Computed values

the reaction CH2CCHCCH* → CHCCHCCH* + H* on Al/Co-terminated CoAl(110)
functional: rev-vdW-DF2
remark: this method missed its lab check
forward barrier Ea,fwd, referenced to the adsorbed reactant: 0.42 eV
apparent activation energy relative to the gas-phase reactant: -4.01 eV

splitting of Ti(HF)NF* into TiNF* + HF* on the mixed nitrogen/titanium-terminated TiN(100) surface
functional: RPBE//rev-vdW-DF2
remark: freeing the products takes more than this barrier; a reactant or product has no intact minimum
forward barrier Ea,fwd, referenced to the adsorbed reactant: 0.25 eV

COH(ads) → CO(ads) + H(ads) on Al₃Sc(111) with mixed Al/Sc termination
functional: r2SCAN+rVV10//rev-vdW-DF2
remark: the same calculation in rev-vdW-DF2 missed its lab check
forward barrier Ea,fwd, referenced to the adsorbed reactant: 0.63 eV

the reaction TaH2(Cp)* → TaH2* + (Cp)* on N-terminated ε-TaN(10-11)
functional: RPBE//rev-vdW-DF2
remark: a much lower path may exist; DFT didn't follow the whole path
forward barrier Ea,fwd, referenced to the adsorbed reactant: 1.96 eV

MoOCl₄* → MoOCl₃* + Cl* on Mo(110) precovered with 10.7 Si/nm², supercell area of 1.12 nm²
functional: r2SCAN+rVV10//rev-vdW-DF2
remark: the same calculation in rev-vdW-DF2 missed its lab check on clean surfaces' barriers; the surface itself rearranges; an adsorbed state may be short-lived; it may split as it lands; a ligand has nearly left the adsorbed molecule
forward barrier Ea,fwd, referenced to the adsorbed reactant: 0.12 eV

surface reaction SiC(a) → C(a) + Si(a) on the Rh(211) facet
functional: r2SCAN+rVV10//rev-vdW-DF2
remark: the same calculation in rev-vdW-DF2 missed its lab check; the slab's lower magnetic state isn't used
forward barrier Ea,fwd, referenced to the adsorbed reactant: 0.55 eV

surface reaction CHCHCHCCH(a) → CHCHCCH(a) + CH(a) on NiSi(010) terminated by both Ni and Si atoms (cell with b < a < c)
functional: r2SCAN+rVV10//rev-vdW-DF2
remark: the same calculation in rev-vdW-DF2 missed its lab check
forward barrier Ea,fwd, referenced to the adsorbed reactant: 1.40 eV

cleavage of adsorbed SiF₃I into adsorbed SiF₂I and one F adatom on the Si-terminated (021) face of TiSi₂ in the C49 structure (lattice constants ordered a < c < b)
functional: RPBE//rev-vdW-DF2
remark: the path may rise further; only an estimate, as no saddle converged; the reactant is unbound in this method, so this means little
forward barrier Ea,fwd, referenced to the adsorbed reactant: 0.53 eV

the reaction CHOH* → HCO* + H* on Si-terminated tetragonal WSi2(112)
functional: optB88-vdW//rev-vdW-DF2
remark: the same calculation in rev-vdW-DF2 missed its lab check; the surface itself rearranges
forward barrier Ea,fwd, referenced to the adsorbed reactant: 0.83 eV

PF_ads → F_ads + P_ads on NiAl(110), Al/Ni-terminated
functional: rev-vdW-DF2
remark: this method missed its lab check; the saddle is mainly another motion than the bond's breaking
forward barrier Ea,fwd, referenced to the adsorbed reactant: 0.53 eV

decomposition of adsorbed CH₂C to adsorbed CH₂ and adsorbed atomic carbon on the Co(0001) surface
functional: r2SCAN+rVV10//rev-vdW-DF2
remark: the same calculation in rev-vdW-DF2 missed its lab check
forward barrier Ea,fwd, referenced to the adsorbed reactant: 1.60 eV

reaction Ta(cyclo[CCHCHCHCH])(Cp)* → Ta(Cp)* + cyclo[CCHCHCHCH]* on Si-terminated TaSi2(10-12)
functional: rev-vdW-DF2
remark: this method missed its lab check
forward barrier Ea,fwd, referenced to the adsorbed reactant: 0.86 eV

the reaction CH3N(C)CH2CH(CH3)O* → CH3N(C)CH2CH(CH2)O* + H* on Ni(111)
functional: r2SCAN+rVV10//rev-vdW-DF2
remark: the same calculation in rev-vdW-DF2 missed its lab check
forward barrier Ea,fwd, referenced to the adsorbed reactant: 1.24 eV

NH₂(ads) → NH(ads) + H(ads) on IrAl(110) with mixed Al/Ir termination
functional: rev-vdW-DF2
remark: this method missed its lab check
forward barrier Ea,fwd, referenced to the adsorbed reactant: 1.00 eV

decomposition of surface-bound CH₃C(CH)CHC(CH₂)CH₃ to surface-bound CH₃C(CH)CHC(CH)CH₃ and hydrogen adatom on Ru(10-15)
functional: rev-vdW-DF2
remark: this method missed its lab check
forward barrier Ea,fwd, referenced to the adsorbed reactant: 0.34 eV

cyclo[CH(SiI₃)CHCHCHCH]* decomposition to (Cp)* and SiI₃* over Si-terminated TiSi(210) (indexed with b < c < a)
functional: rev-vdW-DF2
remark: this method missed its lab check; close to its periodic image, so may depend on the cell's size
forward barrier Ea,fwd, referenced to the adsorbed reactant: 0.56 eV
apparent activation energy relative to the gas-phase reactant: -1.63 eV

*CH₄ → *CH₃ + *H on Al₃Ta(110) (Al-terminated)
functional: r2SCAN+rVV10//rev-vdW-DF2
remark: the same calculation in rev-vdW-DF2 missed its lab check
forward barrier Ea,fwd, referenced to the adsorbed reactant: 1.75 eV
apparent activation energy relative to the gas-phase reactant: 1.61 eV

the reaction cyclo[C(CHC)CCCHCH]* → CCHCHC(C)CHC* on Ir(111)
functional: optB88-vdW//rev-vdW-DF2
remark: the same calculation in rev-vdW-DF2 missed its lab check; the saddle has no imaginary mode on a rigid slab; DFT didn't follow the whole path
forward barrier Ea,fwd, referenced to the adsorbed reactant: 0.26 eV

CF₃C(O)₂CHC(O)O(ads) → CF₃C(O)O(ads) + CHC(O)O(ads) on Cu(111)
functional: RPBE//rev-vdW-DF2
forward barrier Ea,fwd, referenced to the adsorbed reactant: 0.48 eV

MoO₂(NH₃)Cl₂(ad) → MoO₂(NH₃)Cl(ad) + Cl(ad) on β-Mo₂N(001) (Mo/N-terminated)
functional: optB88-vdW//rev-vdW-DF2
remark: the same calculation in rev-vdW-DF2 missed its lab check
forward barrier Ea,fwd, referenced to the adsorbed reactant: 0.35 eV

*COOH → *CO + *OH on the Al-terminated (110) facet of Al₃Ti
functional: r2SCAN+rVV10//rev-vdW-DF2
remark: the same calculation in rev-vdW-DF2 missed its lab check
forward barrier Ea,fwd, referenced to the adsorbed reactant: 0.37 eV

scission of CH₃C(CH₂)NCCHN* into CH₂C(CH₂)NCCHN* and H* on the (100) face of the δ phase of Ni₂Si terminated by Ni (axes b < a < c)
functional: rev-vdW-DF2
remark: this method missed its lab check
forward barrier Ea,fwd, referenced to the adsorbed reactant: 0.72 eV

dissociation of adsorbed AlO into adsorbed Al and O on W(110)
functional: RPBE//rev-vdW-DF2
forward barrier Ea,fwd, referenced to the adsorbed reactant: 0.06 eV

reaction Mo(Cp)* → Mo(cyclo[CCHCHCHCH])* + H* on Si-terminated tetragonal MoSi2(112)
functional: r2SCAN+rVV10//rev-vdW-DF2
remark: the same calculation in rev-vdW-DF2 missed its lab check
forward barrier Ea,fwd, referenced to the adsorbed reactant: 2.23 eV